First-principles data

With rev-vdW-DF2, we obtain for the band of the rock of CH3 bonded to Si (mixed with the antisymmetric Si-C stretch of CH3 bonded to Si; the 2nd highest in wavenumber of 3 such; one mode per cell) at the reacting site after the step SiMe3Cl → SiMe3* + Cl* on bare TiN(100) (1.2 nm² cell) (remark: such values missed their lab check in r2SCAN+rVV10; the product may have lower forms) a harmonic vibrational frequency of 722 cm⁻¹.
With LAK on r2SCAN geometries, we obtain for cubic ZnS (F-43m) doped with Al on 3.12% of the Zn sites (8.0×10²⁰ cm⁻³) (periodic charge-neutral doping, pristine r2SCAN lattice constants, SOC not included) (remark: the same calculation in HSE06 missed its lab check; the sampled k-points may miss some valleys) an electron Drude effective mass of 0.470 m_e and a Drude plasma frequency of 1.53 eV.
With rev-vdW-DF2, we obtain for Mo(PhEt)2 adsorbed on Mo(110) precovered with 4.6 H per nm² (1.75 nm² cell, PhEt: ethylbenzene) (remark: this method missed its lab check on clean surfaces) a change in adsorption energy relative to the clean surface (positive = weaker binding) of 0.09 eV.
Calculations on C on the Al site in sapphire (Al2O3) (N↑ − N↓ equivalent to 1 μB at q = 0 and 0 μB at q = -1) with r2SCAN meta-GGA (remark: it has rearranged away from the named sites; this method missed its lab check) yield an acceptor level (0/1−) above Ev of 4.24 eV and an acceptor level (0/1−) below Ec of 2.91 eV.
Calculations on Sc on the Si site paired with B on the C site in 4H-SiC (4H polytype, charge -1, spin 1/2, on the hexagonal site of C and the quasi-cubic site of Si, about Cs symmetry, nucleus: Si with 4 C at 1.86 to 1.89 Å, 4.52 Å from the atom with the most spin, mean of 2 alike) with HSE06 hybrid DFT yield an integrated spin magnetization in the atom's Voronoi volume of 0.011 electrons, a s-projected spin magnetization within the atom's PAW sphere of 0.002 electrons, a PAW-sphere p spin population of the atom of 0.006 electrons and an atomic d spin population ρd (PAW sphere) of 0.001 electrons.
With r2SCAN+rVV10 with HSE06 band edges, we obtain for Mn on the In site in In3AlAs4 (space group P-43m, no. 215) (atomically ordered alloy, growth limit most favourable to defect formation, manganese and indium chemical potentials of -1.04 and -0.72 eV, respectively, measured from the elements) (remark: not converged with the cell's size; not checked against measurements) an E_f(q = 0, EF = E_VBM) of 1.11 eV.
With r2SCAN with half a core hole, we obtain for an O atom (neighbours In at 2.04 Å (which has 6 O), Zn at 2.09 Å (5 O), In at 2.23 Å (6 O), In at 2.26 Å (7 O)) in amorphous phase of In-Ga-Zn-O with 2:1:1 cation stoichiometry (defect-free quenched configuration #8, spectral broadening 1 eV, measured ZnO peak used as the energy calibration standard) (remark: such values missed their lab check; a learned potential made the glass) a position of the 5th of 5 absorption peaks at the O K edge of 546.0 eV.
With HSE06 hybrid DFT, we obtain for Be on the B site paired with Al on the B site in h-BN (at the measured lattice, charge +1, spin 1, about C1 symmetry, nucleus: N with 1 B at 1.42 Å, 1 Be at 1.58 Å and 1 Al at 1.79 Å, with the most spin) a ¹⁴N principal hyperfine coupling constant (smallest in magnitude) of -6.71 MHz, a ¹⁴N A-tensor eigenvalue of intermediate magnitude of -7.03 MHz, a principal ¹⁴N hyperfine coupling constant of largest magnitude of 45.4 MHz and a part of the ¹⁴N hyperfine constant a_iso due to core-electron spin polarization of -17.5 MHz.
Calculations on the bimolecular gas-phase exchange WH3Cl3 + BH3 → WH4Cl2 + BH2Cl with collision-limit rate theory on ωB97M-V//ωB97X-D3(BJ) (remark: not checked against measurements; no saddle was found, and the real rate may be far lower; the path was sought to a higher form of the product, so it may be slower) yield a log10 per-collision reaction probability (upper bound, 100 °C, high-pressure limit) of -0.1, a log10 per-collision reaction probability (upper bound, 200 °C, high-pressure limit) of -0.1, a log10 per-collision reaction probability (upper bound, 300 °C, high-pressure limit) of -0.1 and a log10 per-collision reaction probability (upper bound, 400 °C, high-pressure limit) of -0.1.
With r2SCAN meta-GGA, we obtain for Re_{i} diffusion in TiAlN2 (space group I4_1/amd, no. 141) (alloy with an ordered atomic arrangement) a Bader charge on Re in the most stable configuration of -0.43 e, a local magnetic moment on Re in the most stable configuration of 0 μ_B, a relaxation volume in the lowest-energy state of 28.5 Å^3, a closest Re-N contact in the lowest-energy structure of 1.91 angstrom, a closest Re-Al contact in the lowest-energy structure of 2.17 angstrom and a closest Re-Ti contact in the lowest-energy structure of 2.34 angstrom.
Calculations on the transition state of the gas-phase protolysis NbCl2F3 + HCl → NbCl3F2 + HF (singlet path) with ωB97X-D3(BJ) yield a r_H–F (forming bond) of 1.20 angstrom and a Mayer bond order of the incipient H···F bond of 0.38.
With rev-vdW-DF2, we obtain for Ru(Me-amd)2(CO)2 adsorbed on Ru(0001) precovered with 5.7 NH per nm² (1.59 nm² cell, Me-amd: N,N'-dimethylacetamidinate) a r_max(Ru–N), adsorbate-internal bonds of 2.20 angstrom, a r_max(Ru–C), adsorbate-internal bonds of 2.11 angstrom and a r_max(C–O), adsorbate-internal bonds of 1.20 angstrom.
With ωB97M-V//ωB97X-D3(BJ), we obtain for the homogeneous gas reaction in which RhCl3 oxidatively adds CH4 to afford RhH(CH3)Cl3 (remark: this method missed its lab check on activation energies; a ground state's spin is unsure; a lower saddle may exist) a H(TS) − H(separated reactants) at 298 K on the triplet (S = 1) surface of 125.7 kJ/mol.
Calculations on a Si atom (bonded to 1 H at 1.57 Å, 2 Si at 2.33 Å and 1 Ge at 2.37 Å; bonded to the added H; 7.5 Å into the Si0.5Ge0.5 from the interface) at interstitial H (charge +1; 8.3 Å into the Si0.5Ge0.5 from the interface) in a stack of heteroepitaxial Si0.5Ge0.5 on Si(001) constrained to the substrate's in-plane lattice constant with HSE06 ΔSCF (remark: atoms' shifts narrowly missed their lab check; one small model of the interface; the frozen core made Si's shifts 12% too large in test molecules) yield a Si 2p XPS chemical shift relative to the average binding energy inside defect-free Si0.5Ge0.5 of 0.85 eV.
Calculations on a vacant In site paired with Zn on the In site in c-In2O3 (6-fold O-coordinated In site (mean distance 2.18 Å) and 6-fold O-coordinated In site (mean distance 2.19 Å), total magnetic moment 4 μB for q = +2 and 3 μB for q = +1) with HSE06 + one-dimensional multiphonon theory (remark: the same atoms are lower as another defect; the spin is unsure; the host also self-traps holes; from an extrapolated curve; other routes probably dominate; the repulsion is overstated; such values missed their lab check badly, and real capture can be far faster) yield a direct MPE hole capture cross section at 300 K (initial charge +1) of 1.9e-22 cm², a direct MPE hole capture cross section at 150 K (initial charge +1) of 1.7e-24 cm², a direct MPE hole capture cross section at 450 K (initial charge +1) of 1.8e-21 cm², a Cp (300 K, direct multiphonon capture, defect charge q = +1 before capture) of 9.9e-16 cm³/s and an Ea(σp) near 300 K, q = +1 before capture of 0.16 eV.
With HSE06 on r2SCAN geometries, we obtain for an O atom (bonded to 2 In, 1 Ga and 1 Zn; 2.53 Å from the defect) at an O vacancy (charge +2; the missing O was bonded to 1 In, 1 Ga and 1 Zn; nearest metals Ga at 2.2 Å, In at 2.5 Å, Zn at 2.6 Å, In at 3.1 Å and Ga at 3.5 Å) in amorphous In-Ga-Zn oxide (In:Ga:Zn = 3:2:1) (remark: such values missed their lab check; a learned potential made the glass) a C_Q(¹⁷O) of -2.28 MHz.